Computed values

At the r2SCAN molecular dynamics level, the recoil ejection of Cu from the surface of clean (100) surface of copper (kick along the outward normal to the Cu atom, which has 8 Cu-Cu bonds to the surface and is outermost, 1.01 nm² cell at 0 K) (remark: not checked against measurements) shows a residual outward E$_k$ of escaped Cu (est., E$_{recoil}$ = 6.66 eV) of 1.84 eV.